Formula  Space group  Case  Theory  Remark  ⁹¹Zr dipolar hyperfine term T (A∥ = a_iso + 2T) [MHz]
monoclinic ZrO2  P21/c  silver at the zirconium position (Ag_Zr), charge -2, spin 1/2, about C1 symmetry, nucleus: Zr with 7 O at 1.99 to 2.28 Å, 3.71 Å from the atom with the most spin  DFT-HSE06  hardly checked against measurements for such a metal; the isotropic part lacks core polarization  -1.28
ordered Hf0.5Zr0.5O2  Pc  gallium-hydrogen pair (Ga_Hf–H_i), polar orthorhombic phase, Hf and Zr in alternate (001) planes, charge +1, spin 1/2, about C1 symmetry, nucleus: Zr with 7 O at 2.04 to 2.28 Å, 2.14 Å from the atom with the most spin  PBEsol on HSE06 geometries  a lower, rearranged state exists; the isotropic part lacks core polarization  -0.34